First-principles data

With transition-state theory on optB88-vdW//r2SCAN+rVV10, we obtain for the reaction O-H* + PH2(tBu) → O-PH(tBu)* + H2 (PH2(tBu) = (tert-butyl)phosphine) on amorphous HfO2 with 6.7 OH per nm² (1.19 nm² cell, gas at 10 Pa) (remark: r2SCAN+rVV10 missed its lab check on sticking probabilities; one patch of a glass that a learned potential made; other bonds change too; with estimated vibrations) an Arrhenius activation energy for reaction from the adsorbed state (250 °C) of 2.15 eV, a log10[k(250 °C)/s⁻¹] for the adsorbed precursor state reacting of -9.1, a log10 of the reverse rate constant in s⁻¹ at 250 °C of 7.2 and a base-10 logarithm of the reactive sticking coefficient, 250 °C of -16.8.
With transition-state theory on HSE06-D3(BJ)//r2SCAN+rVV10, we obtain for the reaction O-H* + HfCp2Me2 → O-Hf(C5H5)2Me* + CH4 (HfCp2Me2 = bis(cyclopentadienyl)dimethylhafnium) on Cu2O(100) model of the Cu native oxide, with 5.6 bridging OH sites per nm² (1.43 nm² cell, gas at 10 Pa) (remark: r2SCAN+rVV10 missed its lab check on sticking probabilities) an Arrhenius activation energy for reaction from the adsorbed state (250 °C) of 0.42 eV, a log10[k(250 °C)/s⁻¹] for the adsorbed precursor state reacting of 7.0, a log10 of the reverse rate constant in s⁻¹ at 250 °C of -9.9 and a base-10 logarithm of the reactive sticking coefficient, 250 °C of -0.8.